Computed values

- rock-salt tantalum(IV) carbide, (110) facet, 12.6 Å thin film: SevenNet-0 (machine-learned potential) surface energy 2.7 J/m2; vs lab value: TaC (phase not stated): mean surface energy 1.29 J/m² (1373 K)
- monoclinic AuGaO$_3$ (Cc), (010) facet, 18.8 Å thin film: PBE+D3(BJ) (remark: doubtful: it includes the strain energy of another functional's geometry) surface energy 0.8 J/m2
- orthorhombic WMo$_2$ (Fmmm), (001) facet, 20.0 Å thin film: PW91 surface energy 2.9 J/m2
- orthorhombic ordered Ta$_{0.25}$Nb$_{0.75}$Ru (Cmmm), (010) facet, 17.8 Å thin film: PBEsol surface energy 3.2 J/m2